Computed values

Formula & Symmetry & Case & Functional & Remark & Result \\
\hline
Zn$_{2}$Sc$_{2}$CP$_{2}$ & P$\bar{6}$m2, no. 187 & -3.6% isotropic strain within the (0001) plane & r2SCAN & doubtful: it includes the strain energy of another functional's geometry & energy relative to the unstrained cell 28.41 meV/atom \\
CoNb & Pm$\bar{3}$m, no. 221 & -0.5% strain applied along the [111] axis & MACE-MPA-0 (machine-learned potential) & - & energy relative to the unstrained cell 0.121 meV/atom; uniaxial stress, positive in tension -0.538 GPa \\
Mo$_{4}$Cr$_{2}$NbHf & P4/mmm, no. 123 & -1% strain applied along the [001] axis & PBEsol & - & energy relative to the unstrained cell 1.611 meV/atom; uniaxial stress, positive in tension -3.229 GPa \\
A-La$_{2}$O$_{3}$ & - & +3% isotropic strain within the (0001) plane & r2SCAN & - & energy relative to the unstrained cell 19.30 meV/atom; mean in-plane stress, positive in tension 6.009 GPa \\
ZnCdSeTe & R3m, no. 160 & +0.5% strain applied along the [1$\bar{1}$00] axis & PET-MAD-S 1.6 (machine-learned potential) & - & energy relative to the unstrained cell 0.087 meV/atom; uniaxial stress, positive in tension 0.240 GPa \\
Ni$_{2}$PtCoSi$_{4}$ & Pm, no. 6 & +1% isotropic strain within the (001) plane & GFN1-xTB (tight binding) & doubtful: it relaxed to a cell whose proportions differ from the given one's by over 8% & energy relative to the unstrained cell 1.543 meV/atom; mean in-plane stress, positive in tension 1.638 GPa \\
orthorhombic NiTiSi & - & +3% isotropic strain within the (100) plane & PET-MAD-S 1.6 (machine-learned potential) & - & energy relative to the unstrained cell 20.83 meV/atom; mean in-plane stress, positive in tension 8.214 GPa \\
Al2PAs & R3m & -1% biaxial strain in the (0001) plane & GFN1-xTB (tight binding) & - & energy relative to the unstrained cell 2.023 meV/atom; mean in-plane stress, positive in tension -1.538 GPa \\